DFT results

- quartz (SiO2) (P3_221), H_{i} center, spin-polarized, total moment 0 μB at charge state +1 and 1 μB at charge state 0: DD-r2SCAN (remark: one charge is never the lowest (negative U); one vibration describes it poorly; from an extrapolated curve; such values missed their lab check) Huang–Rhys factor on the q = 0 potential energy surface, starting from the q = +1 structure 120
- monoclinic HfO2, C_{O} center, O site surrounded by 4 Hf atoms averaging 2.20 Å away, m_tot(q = 0) = 0 μB, m_tot(q = -1) = 1 μB: HSE06 (remark: one charge is never the lowest (negative U); a lower electronic state was found; one vibration describes it poorly; such values missed their lab check) Huang–Rhys factor on the q = 0 potential energy surface, starting from the q = -1 structure 48, 1D effective phonon energy ħΩ, charge 0, 0/-1 CCD 38 meV, 1D effective phonon energy ħΩ, charge -1, 0/-1 CCD 31 meV